Simulation summary

Co(SO4)2 (space group P1) | r2SCAN+U | shear modulus G 16.8 GPa | tensile modulus 42.9 GPa | negative ratio of transverse to axial strain 0.27 | theoretical density 2.81 g cm⁻³ | B 30.6 GPa | elastic anisotropy (universal index) 1.1